DFT results

Y2Zn3 (121) surface (No. 71)
functional: r2SCAN
surface energy σ: 1.16 J/m^2